Simulation summary

When the (3 3 -2) surface of MoSi2 (C11b structure, unreconstructed, vicinal to (110), third lowest-energy edge termination in PBEsol at midway chemical potentials, whose least coordinated atom is Mo with 5 neighbours, with 1 fewer Si atom per period than the crystal and its terraces would have) is calculated with r2SCAN+rVV10 on rescaled PBEsol geometries (remark: not checked against measurements; run without spin, though a magnetic state lies lower), the surface energy γ (chemical potentials midway between the pure elements' limits) is 2.94 J/m².

We ran r2SCAN on a Zn atom (bonded to 4 O; 4.00 Å from the defect) at an O vacancy (charge +2; the missing O was bonded to 2 In and 2 Zn; nearest metals In at 2.4 Å, In at 2.7 Å, Zn at 2.7 Å, Zn at 2.7 Å and Zn at 2.7 Å) in indium zinc oxide (amorphous, 1 In per 1 Zn) (remark: not checked against measurements; a learned potential made the glass; without the cell's charged background, about 0.2 eV higher per unit of positive charge; with the core hole its sign may differ) and found that its Zn 1s XPS binding energy shift (initial-state approximation) referenced to the mean of all Zn sites in the defect-free film is 0.18 eV and its Zn 1s binding energy shift without final-state effects, relative to the same atom in the absence of the defect is 0.09 eV.

When the band of the bend of OH bonded to Ga (the higher in wavenumber of 2 such; one mode per cell) at the reacting site after the step O-H* + O-AlMe2* → (O)2AlMe* + CH4 (earlier: AlMe3 monomer binds at O-H and loses Me as CH4) on a-InGaZnO4 surface at a coverage of 6.9 OH/nm² (supercell cross-section 1.2 nm²) is calculated with rev-vdW-DF2 (remark: such values missed their lab check in r2SCAN+rVV10; one small patch, and a learned potential made the glass; the product may have lower forms), the harmonic normal-mode frequency is 846 cm⁻¹.

We ran PBEsol on the band of the C-H stretch of CH2 bonded to C and N (the lower in wavenumber of 2 such; one mode per cell) at the reacting site after the step O-H* + Hf(NEtMe)4 → O-Hf(NEtMe)3* + HNEtMe on Si(100)-2×1 saturated with one OH and one H per dimer (OH groups aligned on one side of the row) (supercell cross-section 1.2 nm²) (remark: not checked against measurements; the product may have lower forms) and found that its integrated IR absorption intensity per cell, polarised along the surface normal is 10 km/mol.

When a lone Ru adatom at a step of Pt(100) whose edge runs along a close-packed row is calculated with RPBE (remark: the same calculation in r2SCAN+rVV10 missed its lab check on barriers), the terrace hopping barrier, upper terrace is 1.121 eV, the migration barrier along the step bottom, by hopping is 0.799 eV, the E_hop for descent over the step (from the upper edge) is 1.142 eV, the additional step-edge barrier for hopping down, taken as descent saddle energy minus terrace saddle energy is 0.090 eV, the Ea for step descent by exchange (initial state at the upper step edge) is 0.438 eV and the Ehrlich–Schwoebel barrier for exchange (step-descent saddle energy minus terrace saddle energy) is -0.614 eV.

When an O atom (neighbours Ga at 1.83 Å (which has 4 O), Zn at 2.03 Å (4 O), Zn at 2.03 Å (4 O), Zn at 2.11 Å (5 O)) in gallium zinc oxide (amorphous, 1 Ga per 2 Zn) (defect-free, melt-quenched sample 3, broadened by 1 eV, energy scale aligned to the experimental peak of ZnO) is calculated with r2SCAN with a full core hole (remark: such values missed their lab check; a learned potential made the glass), the E_onset (O K-edge, σ = 0.25 Mb) is 532.34 eV, the normalized first moment of the O K-edge XAS spectrum over 528–548 eV is 538.57 eV, the O K-edge XAS peak position (1st of 2 peaks) is 535.5 eV and the position of the 2nd of 2 oxygen K-edge absorption peaks is 544.0 eV.

When an O atom (bonded to 3 Ga at 1.84 to 1.86 Å) in indium gallium oxide (amorphous, 1 In per 5 Ga) (undefected host, quenched structure no. 8) is calculated with r2SCAN with semicore states (remark: such values missed their lab check; a learned potential made the glass), the electric quadrupole coupling constant C_Q of the O-17 nucleus is 5.89 MHz.

We ran HSE06-D3(BJ)//r2SCAN+rVV10 on the reaction O-H* + Zr(NMe2)4 → O-Zr(NMe2)3* + HNMe2 (first ligand exchange) on chlorinated α-Al2O3(0001), with 5.1 terminal Cl and 5.1 bridging OH per nm² (1.37 nm² cell) (remark: r2SCAN+rVV10 missed its lab check on barriers; a higher saddle may lie on the way; a lower path may exist) and found that its reaction barrier starting from an intermediate, E_act is 3.63 eV, its ETS relative to separated reactants is 0.97 eV and its ΔE‡_rev (referenced to an intermediate) is 2.76 eV.

We ran r2SCAN+rVV10 on the ligand transfer F* + BCl3 → Cl* + BFCl2, which hands Cl to a top Sc atom (originally bonded to 5 F) on fivefold-coordinated site on ScF3(100) (1.62 nm^2 surface supercell) (remark: this method missed its lab check on barriers; a higher saddle may lie on the way; a lower path may exist; a more strongly bound state lies off this path) and found that its effective activation energy Ea,eff (largest uphill climb from any state to a later one, desorption included) is 1.30 eV.

We ran LC-ωPBE-D3(BJ)/SMD//B3LYP-D4 with no outer waters on the reaction [Mn(C3H2O4)(H2O)4] + C3H2O4²⁻ ⇌ [Mn(C3H2O4)2(H2O)2]²⁻ + 2 H2O in aqueous solution (ligand, in any protonation state: malonate) (remark: the same calculation in ωB97M-V/SMD missed its lab check; the method's mean absolute error on like measurements is 10.4 log units) and found that its log10 of the association constant at 25 °C is 9.4.

We ran PBE0-D3(BJ)/SMD//B3LYP-D4 on the aqueous cleavage of the Si-B bond of SiH2(OH)-BH3⁻ (a cluster model of boron-doped silicon) by water (helped by NH3) (with 3 extra water molecules treated explicitly, 1 mol L⁻¹ etchant, direct pathway involving no adduct) (remark: this method missed its lab check; the change with temperature is unreliable) and found that its log10 of the Eyring rate constant per bond (s⁻¹) at 80 °C and 1 M etchant is -8.1.

When the reaction O-SbCl2* + H2O + H2O → O-SbCl(OH)* + HCl + H2O (co-reactant's ligand exchange; following O-H* + SbCl3 → O-SbCl2* + HCl; the grafted Sb is bonded to one O of the surface) on alpha-cristobalite SiO2 (101) surface, single silanol coverage 4.9 /nm² (periodic surface cell, 1.63 nm²) is calculated with ωB97M-V//r2SCAN+rVV10 (remark: r2SCAN+rVV10 missed its lab check on barriers; the saddle may be that of another motion), the activation energy from the adsorbed state is 0.73 eV, the ETS relative to separated reactants is -0.43 eV, the ΔE‡_rev (referenced to an intermediate) is 0.45 eV and the maximum uphill energy along the full pathway through desorption, from any state to any later one is 1.70 eV.

We ran r2SCAN on a C vacancy near the interface of nitrided SiO2 on the polar faces of 4H-SiC (5.8 Å into the 4H-SiC from interface 2, the C face, (000-1), of 4H-SiC against nitrided SiO2, at a site bonded to 4 Si) (remark: one site in one model; the same calculation in HSE06 missed its lab check) and found that its disproportionation energy U_eff for 2 D^q → D^(q+1) + D^(q−1), q = +1 is 0.25 eV, its disproportionation energy U_eff for 2 D^q → D^(q+1) + D^(q−1), q = 0 is 0.94 eV and its disproportionation energy U_eff for 2 D^q → D^(q+1) + D^(q−1), q = -1 is 0.04 eV.

When interstitial He at the 1/2⟨111⟩ screw dislocation in Nb (Im-3m) (Burgers vector 1/2⟨111⟩, line along ⟨111⟩, one defect per 8.5 Å of line) is calculated with RPBE on PBEsol geometries (remark: the same calculation in r2SCAN missed its lab check in other metals; only the best place tried, as it's hardly bound or is repelled), the binding energy to the dislocation (positive = attractive) is 0.01 eV.

We ran r2SCAN ΔSCF on substitutional C on the B site neighboring substitutional C on the N site in hexagonal boron nitride (at the measured lattice, charge 0, atom: B with 2 N at 1.44 to 1.45 Å and 1 C at 1.50 Å, 1.5 Å from the defect) (remark: such values missed their lab check, which had only other elements) and found that its B 1s BE shift vs. pristine crystal is -1.19 eV, its initial-state term of ΔEB(B 1s) (defective minus perfect crystal) is -0.96 eV and its core-hole screening component of the boron 1s XPS chemical shift vs. the defect-free crystal is -0.23 eV.

We ran harmonic transition-state theory on rev-vdW-DF2 on the reaction AlH(acac)* → Al(acac)* + H* on Al/Ru-terminated RuAl(110) (acac: acetylacetonate) (remark: this method missed its lab check on barriers) and found that its log₁₀ of the forward rate constant kf (s⁻¹) at 200 °C is 11.2, its log₁₀ of the forward rate constant kf (s⁻¹) at 300 °C is 11.6 and its log₁₀ of the forward rate constant kf (s⁻¹) at 400 °C is 11.9.

We ran LAK on r2SCAN geometries on an O atom (bonded to 1 In and 3 Zn; 3.46 Å from the defect) at interstitial H (charge +1; as a hydroxyl; nearest metals Zn at 2.4 Å, Zn at 2.5 Å, Zn at 2.5 Å, In at 2.6 Å and Zn at 2.6 Å) in indium zinc oxide (amorphous, 1 In per 2 Zn) (remark: such values missed their lab check; a learned potential made the glass) and found that its electric quadrupole coupling constant C_Q of the O-17 nucleus is -2.13 MHz.

When substitutional P on the Si site neighboring H at an interstitial site in HfSiO4 (hafnium silicate) (I41/amd) (charge -1, spin 1/2, about C1 symmetry, nucleus: O with 1 Si at 1.63 Å and 2 Hf at 2.12 to 2.27 Å, 3.17 Å from the atom with the most spin) is calculated with HSE06 (remark: this charge is never the stable one), the isotropic ¹⁷O hyperfine constant A_iso is -19.1 MHz, the ¹⁷O anisotropic HFCC A_aniso (A∥ = A_iso + 2A_aniso) is -3.11 MHz, the Voronoi spin population of the atom is 0.031 electrons, the s-orbital spin population in the atom's PAW sphere is 0.002 electrons and the PAW-sphere p spin population of the atom is 0.013 electrons.

We ran B3LYP-D4/C-PCM on Ge–Ge bond scission in Ge(GeH3)2(OH)-GeH3 (Ge cluster model) by aqueous HF2⁻ in the presence of NH4⁺ (3 additional explicit water molecules, 1 M preassociated etchant, direct pathway without adduct formation) (remark: this method missed its lab check; ωB97M-V's barriers for Ge and SiGe are far above those from measured etch rates) and found that its ΔG at 25 °C from the lower to the upper of the two points defining the ωB97M-V barrier is 139.7 kJ/mol.

When B on Be's site in wurtzite BeO (P63mc) (net spin 0 μB at charge -3 and 1 μB at charge -4, in a metastable form at charge -3) is calculated with HSE06 + one-dimensional multiphonon theory (remark: the same atoms are lower as another defect; an unsure charge correction; the repulsion is overstated; such values missed their lab check badly, and real capture can be far faster), the electron capture cross-section σn at 300 K via direct multiphonon emission, defect charge q = -3 before capture is 3.1e-24 cm², the electron capture cross-section σn at 450 K via direct multiphonon emission, defect charge q = -3 before capture is 5.1e-23 cm², the Cn (300 K, direct multiphonon capture, defect charge q = -3 before capture) is 4.7e-17 cm³/s and the activation energy of the electron capture cross-section near 300 K, charge state -3 is 0.19 eV.

When the exchange reaction RhCl3(g) + BBr3(g) → RhBrCl2(g) + BBr2Cl(g) is calculated with transition-state theory with Eckart tunneling on PW6B95-D3(BJ)//ωB97X-D3(BJ) (remark: not checked against measurements; in ωB97M-V at 300 °C it's limited by collisions, so only an upper bound; a ground state's spin is unsure; a lower saddle may exist; overstated, as the saddle lies below the reactants), the base-10 logarithm of the limiting high-pressure rate constant k∞ in cm³ molecule⁻¹ s⁻¹ at 100 °C is -9.7, the base-10 logarithm of the limiting high-pressure rate constant k∞ in cm³ molecule⁻¹ s⁻¹ at 200 °C is -9.6, the base-10 logarithm of the limiting high-pressure rate constant k∞ in cm³ molecule⁻¹ s⁻¹ at 300 °C is -9.6 and the base-10 logarithm of the limiting high-pressure rate constant k∞ in cm³ molecule⁻¹ s⁻¹ at 400 °C is -9.6.

When Ta interstitial in a-SiO2 (defect charge 0, ensemble average over cells) is calculated with HSE06 on r2SCAN geometries (remark: not checked against measurements; a learned potential made the glass; a lower path may be missing), the migration energy barrier to a distance of 10 Å, referenced to the lowest site is 3.79 eV.

When PtSSe(Se-Pt-S)/PtS2 in AbC BcA stacking, PtSSe on top and its atoms listed from the bottom (atomic planes listed from the bottom, A/B/C for anions, layers strained to share one in-plane unit cell) is calculated with rev-vdW-DF2 (remark: not checked against measurements), the change in electrostatic potential from the bottom vacuum to the top vacuum is -532.7 mV, the interlayer shear mode (SM) frequency for rigid layers is 13.6 cm⁻¹ and the wavenumber of the rigid-layer breathing mode is 28.9 cm⁻¹.

We ran RPBE//rev-vdW-DF2 on SiH3 adsorbed on Mo(321) precovered with 3.6 N(CH3)2 per nm² (1.11 nm² cell) (remark: the same calculation in rev-vdW-DF2 missed its lab check on clean surfaces; an adsorbed state may be short-lived) and found that its formation energy relative to SiH4(g) and H2(g) is -0.61 eV and its adsorption energy penalty vs. the clean surface (positive = weaker binding) is 1.28 eV.

When heavily Mg-doped GaAlAs2 (P-4m2) with 6.25% substitution on the Ga sublattice (6.8×10²⁰ cm⁻³) (ordered alloy, neutral dopants in a periodic supercell, undoped r2SCAN lattice parameters, without SOC) is calculated with TASK on r2SCAN geometries (remark: the same calculation in HSE06 missed its lab check), the calculated doping-induced change in the separation of the host-like conduction and valence band edges is 0.013 eV.

When the ligand transfer F* + WCl6 → Cl* + WFCl5, which hands Cl to a top Zn atom (originally bonded to 4 F and 1 O) on (10-10) surface of fluorinated wurtzite-type ZnO, 11.9 F atoms/nm² (1.34 nm^2 surface supercell) is calculated with r2SCAN+rVV10 (remark: this method missed its lab check on barriers; the surface is metastable, as it has a lower form), the activation energy from the adsorbed state is 0.56 eV, the transition state energy with respect to the separated reactants is -0.07 eV, the reverse barrier from the adsorbed products is 0.97 eV and the effective activation energy Ea,eff (largest uphill climb from any state to a later one, desorption included) is 0.56 eV.

We ran HISS on substitutional Y on the Zr site in ordered Hf0.5Zr0.5O2 (Pc) (overall spin moment 2 μB when the defect charge is +1, 1 μB when it is 0) (remark: the same atoms are lower as another defect) and found that its generalised configuration coordinate offset ΔQ between the +1 and 0 charge states is 3.01 amu^½ Å and its largest atom displacement on changing charge state, +1/0 is 0.18 Å.

We ran HSE06 on r2SCAN+rVV10 geometries on monoclinic-phase HfO2 (P21/c) with 6.25% of anion sites occupied by S (no applied stress or strain, modeled with a Hf32O60S4 cell) (remark: not checked against measurements) and found that its HOMO energy relative to the polar Pca2_1 phase, anion-aligned is 0.16 eV and its conduction-band offset relative to the polar Pca21 phase (anion-aligned) is -0.07 eV.

We ran r2SCAN with semicore states on an O atom (bonded to 4 In at 2.12 to 2.43 Å) in indium zinc oxide (amorphous, 5 In per 1 Zn) (undefected host, quenched structure no. 4) (remark: such values missed their lab check; a learned potential made the glass) and found that its electric quadrupole coupling constant C_Q of the O-17 nucleus is 1.59 MHz.

When layered hexagonal AlN co-doped with 16.7 cat% Zn and 16.7 cat% Ti, held flat (in-plane lattice fixed to that of wurtzite (0001) at 0% biaxial strain, one Al32Zn8Ti8N48 special quasirandom structure) is calculated with HSE06 on r2SCAN+rVV10 geometries (remark: this method missed its lab check), the calculated band gap Eg (counting any defect levels) is 1.50 eV.

When aqueous [WO3(OH)]⁻ + C6H5NO2 ⇌ [WO2(C6H4NO2)(OH)2]⁻ (ligand, in any protonation state: picolinate) is calculated with ωB97M-V/SMD//B3LYP-D4 with 12 explicit outer waters plus a DLPNO-CCSD(T) correction found without them (remark: not checked against measurements, and ωB97M-V/SMD's mean absolute error on binding constants is 2.5 log units), the log Keq at 25 °C is 3.6.

When an ordered monolayer of the alcohol C10H5F17O (R-OH → RO* + ½ H2, R = 1H,1H,2H,2H-perfluorodecyl) on Ta(110) (clean surface) (packing density 3.72 molecules/nm², 2 per supercell) is calculated with BEEF-vdW on rev-vdW-DF2 geometries (remark: not checked against measurements), the monolayer formation energy per molecule from the uncoated substrate and the vapor (negative values favorable) is -2.71 eV and the work function of the unfunctionalized surface is 5.01 eV.